CaIr2Zn4 [I4/mmm], (1 0 1) slab, film 8.2 angstroms in thickness / hybrid DFT (HSE06) / electron work function: 4.66 eV